Calculated properties

shorted MIM capacitor with a wurtzite Al0.67Sc0.33N(0001) dielectric and Mo(110) electrodes, 8 cation planes thick, ordered alloy with zigzag chains of the rarer cation, bcc Mo strained to fit the film, single domain, with Y in place of all the outermost cations at its top interface, polarized away from the top interface, at the interface that the polarization points toward by r2SCAN+rVV10 (remark: not checked against measurements) → surface density of contacts between the film's Al and the electrode's Mo 15.7 per nm², minimum Al(film)–Mo(electrode) interatomic distance d_min 2.74 Å, average length of interfacial contacts between Al atoms of the film and Mo atoms of the electrode 2.94 Å, surface density of contacts between the film's Sc and the electrode's Mo 15.7 per nm², minimum Sc(film)–Mo(electrode) interatomic distance d_min 2.77 Å, average length of interfacial contacts between Sc atoms of the film and Mo atoms of the electrode 3.42 Å